First-principles data

BaMg₂O₃ (Immm, #71) | r2SCAN | θD^el 525.1 K
Sr₄PbTe₅ (I4/m, #87) | r2SCAN | density ρ 5.335 g/cm³ | average distance from each atom to its closest neighbor 3.324 angstrom | unit-cell parameter a 10.57 angstrom | lattice parameter c 6.667 angstrom | mean Te–neighbor distance (6 nearest neighbors) 3.339 angstrom
Pb4CdTe5 (R-3m) | optB88-vdW (remark: doubtful: it includes the strain energy of another functional's geometry) | heat of formation -0.38 eV per atom
CuSn₄ (Ccce, #68), +2% [010] uniaxial strain, lateral dimensions fixed | PBEsol | mean density of states in a window of roughly ±0.2 eV centred on EF 0.441 states/eV per atom | longitudinal stress in uniaxial tension (+) or compression (−) 2.159 GPa